Sc6TeO12 (#148) by r²SCAN => clamped-ion permittivity ε∞ computed with the r2SCAN functional 4.34
Cs3LaF6 (P21/c) by r²SCAN => clamped-ion permittivity ε∞ computed with the r2SCAN functional 2.14
LiGe2N3 (Cmc21) by r²SCAN => clamped-ion permittivity ε∞ computed with the r2SCAN functional 4.81
Lu6WO12 (#148) by r²SCAN => clamped-ion permittivity ε∞ computed with the r2SCAN functional 4.38
gamma-Sr2GeSe4 by r²SCAN => clamped-ion permittivity ε∞ computed with the r2SCAN functional 5.53
calcio-olivine (calcium orthosilicate) by r²SCAN => clamped-ion permittivity ε∞ computed with the r2SCAN functional 2.82
KBaAsO4 (#62) by r²SCAN => clamped-ion permittivity ε∞ computed with the r2SCAN functional 2.89
Sr3(AsO4)2 (R-3m) by r²SCAN => clamped-ion permittivity ε∞ computed with the r2SCAN functional 3.15
BaGa(BO3)F2 (#176) by r²SCAN => clamped-ion permittivity ε∞ computed with the r2SCAN functional 2.83
NaLiSe (Pnma) by r²SCAN => clamped-ion permittivity ε∞ computed with the r2SCAN functional 4.15
Ba3(AsO4)2 (R-3m) by r²SCAN => clamped-ion permittivity ε∞ computed with the r2SCAN functional 3.29
ammonium tetrafluorogallate (#140) by r²SCAN => clamped-ion permittivity ε∞ computed with the r2SCAN functional 2.17
Ag2CdSnSeS3 (Pc) by r²SCAN => clamped-ion permittivity ε∞ computed with the r2SCAN functional 7.00
NaAg2CuTe2 (#12) by r²SCAN => clamped-ion permittivity ε∞ computed with the r2SCAN functional 10.43
Pb2TeS (R-3m) by r²SCAN => clamped-ion permittivity ε∞ computed with the r2SCAN functional 18.32
K2Cd2O3 (#14) by r²SCAN => clamped-ion permittivity ε∞ computed with the r2SCAN functional 4.18
La2S3 (Pnma) by r²SCAN => clamped-ion permittivity ε∞ computed with the r2SCAN functional 6.89; vs experiment: La2S3 (γ, Th3P4-defect structure, I-43d): electronic permittivity = 7
vanadyl arsenate (#14) by r²SCAN => clamped-ion permittivity ε∞ computed with the r2SCAN functional 4.19
PbTi2O6 (#60) by r²SCAN => clamped-ion permittivity ε∞ computed with the r2SCAN functional 6.62
Sr3Si2As4 (#15) by r²SCAN => clamped-ion permittivity ε∞ computed with the r2SCAN functional 8.43
calcite-type aluminium orthoborate (#167) by r²SCAN => clamped-ion permittivity ε∞ computed with the r2SCAN functional 3.04
BaZrO3 (P63/mmc) by r²SCAN => clamped-ion permittivity ε∞ computed with the r2SCAN functional 4.29; vs experiment: BaZrO3 (Pm-3m): electronic permittivity = 4
Ag2BeSnS4 (#121) by r²SCAN => clamped-ion permittivity ε∞ computed with the r2SCAN functional 6.65
Rb2InGe4As7 (#8) by r²SCAN => clamped-ion permittivity ε∞ computed with the r2SCAN functional 8.73